| Formula | Symmetry | System | Functional | Remark | Result | observed |
|---|---|---|---|---|---|---|
| PdAuAgIn | #131 | - | PBEsol | - | density of states within about 0.2 eV of the Fermi level 0.358 states/eV per atom | - |
| RhNiCuIn | #216 | - | r²SCAN | - | theoretical band gap 0.00 eV | - |
| cubic CdSe | #216 | (110) biaxial strain, ε = -1% | r²SCAN-L | - | energy relative to the unstrained cell 1.575 meV/atom; mean in-plane stress, positive in tension -0.672 GPa | - |
| SOCl2 | #11 | - | optB88-vdW | doubtful: it relaxed to a cell whose proportions differ from the given one's by over 8% | volume 20.8 Å³ per atom | - |
| Ti2Ag2NiCuZn2 | #115 | - | PET-OMat-S (machine-learned potential) | without LO-TO splitting | top optical phonon 246 cm⁻¹ | - |
| LaPdSb | F-43m | - | PBEsol | - | energy of formation -1.12 eV per atom | - |
| W4VC5 | P-6m2 | - | PBEsol | - | resistivity at 300 K 26.7 μΩ cm | - |
| Al2Se3 | #167 | - | HSE06 | - | energy of formation -0.92 eV per atom | Al2Se3 (phase not stated): formation enthalpy -129 kcal/mol (298 K) |
| Ta2W4Nb | #166 | - | PBEsol | - | elastic constant C44 115.9 GPa; Poisson's ratio (Hill average) 0.329; longitudinal speed of sound in a polycrystal 4.843 km/s; transverse speed of sound in a polycrystal 2.443 km/s; elastic Debye temperature 321.2 K | - |
| SrMg2Bi2 | #139 | - | HSE06 | - | lattice constant a 4.562 Å; lattice constant c 14.90 Å; density 5.934 g/cm³; mean distance to the nearest neighbour 3.106 Å; shortest distance from Sr to its first shell of neighbours 3.719 Å; longest distance from Sr to its first shell of neighbours 3.719 Å | - |
| GeBiSe3 | #162 | - | PET-OMat-S+D3(BJ) (machine-learned potential) | - | energy of formation -0.32 eV per atom | - |
| EuAg2Si2 | #139 | - | PET-OMat-S (machine-learned potential) | - | lowest optical phonon at the zone centre (negative if imaginary) 87.86 cm⁻¹ | - |
| BaO4I2 | Ccce | - | SevenNet-l3i5 (machine-learned potential) | - | volume 23.5 Å³ per atom | - |
| ZrAg2Ga | I4/mmm | - | PBEsol | - | lowest optical phonon at the zone centre (negative if imaginary) 115.5 cm⁻¹ | - |
| Hf3Mn2In | #65 | in the Hf3Ti2In lattice | PBEsol | - | net moment 0.89 μB per atom | - |
| ordered Ge0.5Si3.5C | #160 | (0001) biaxial strain, ε = -1% | PET-MAD-S 1.6 (machine-learned potential) | - | lowest optical phonon at the zone centre (negative if imaginary) 81.70 cm⁻¹ | - |
| YAlO2S | #99 | - | r²SCAN | without LO-TO splitting | top optical phonon 636 cm⁻¹ | - |
| Nb4Al3 | #191 | - | PBEsol+DMFT | - | theoretical band gap 0.00 eV | - |
| Sr2InBiO6 | C2/m | - | HSE06 | - | theoretical smallest direct gap 1.978 eV | - |
| CoPd3 | P4/mmm | +2% biaxial strain in the (001) plane, other dimensions held | PBEsol+SOC | - | density of states within about 0.2 eV of the Fermi level 1.133 states/eV per atom; largest spin moment on one atom 2.057 μB; largest orbital moment on one atom, in size 0.109 μB | unstrained CoPd3 (phase not stated): ordered moment 2 μB (for Co, neutron diffraction) |
| Ti3Ir2NiAl3 | #189 | (0001)-plane biaxial strain: +4.5%, cell clamped out of plane | r²SCAN | - | lowest optical phonon at the zone centre (negative if imaginary) 85.41 cm⁻¹ | - |
| ZrHf2TaN4 | #10 | - | PBEsol | - | energy of formation -1.69 eV per atom | - |
| AgSbSe | #62 | - | PBEsol | - | energy of formation -0.04 eV per atom | - |
| Ba2HfMnO6 | #225 | - | HISS | not the ground state | shear modulus (Hill average) 126.3 GPa; Young's modulus (Hill average) 310.4 GPa; elastic constant C11 354.9 GPa; elastic constant C12 108.5 GPa; elastic constant C44 128.4 GPa; largest spin moment on one atom 2.788 μB | - |